{"formula": "Y2CS", "sg": "P63/mmc, hexagonal", "xc": "SevenNet-0 (machine-learned potential)", "bulk modulus B [GPa]": 104}
{"formula": "Co2Pt2Cu", "sg": "Imm2, orthorhombic", "case": "(110)-oriented surface, d_slab = 8.5 Å", "xc": "PBEsol", "magnetic moment per atom [μB per atom]": 0.85}
{"formula": "Sc3Zr2N4", "sg": "R-3m", "case": "(10-11) surface, 5.5 Å film", "xc": "HSE06", "average DOS within approximately ±0.2 eV of the Fermi level [states/eV per atom]": 0.280}
{"formula": "NbSe2IBr", "sg": "P-1, triclinic", "case": "2D form, 2-layer", "xc": "HSE06+D3(BJ)", "valence band maximum below the vacuum level [eV]": 5.73}
{"formula": "NiAg7Al8", "sg": "Pm-3m", "xc": "PBEsol", "average DOS within approximately ±0.4 eV of the Fermi level [states/eV per atom]": 0.390, "ω_max(Γ) of the simulation cell [cm^-1]": 297.4}
{"formula": "Hg2Zn4S5Se", "sg": "P3m1, trigonal", "case": "Ga_Hg defect (site 1 of 2), on 1 of 6 sublattice sites", "xc": "LDA", "remark": "doubtful: it includes the strain energy of another functional's geometry", "substitution energy [eV]": -0.12}
{"formula": "Zr4AuAg", "sg": "P4/mmm, tetragonal", "xc": "PBEsol", "formation enthalpy [eV/atom]": -0.28}
{"formula": "ordered ZnSe0.6Te0.4", "sg": "R3m, rhombohedral", "case": "Te_i^{0} defect, 40-atom simulation cell, with respect to the elemental phases", "xc": "r²SCAN+SOC", "remark": "doubtful: it includes the strain energy of another functional's geometry", "formation energy [eV]": 3.01}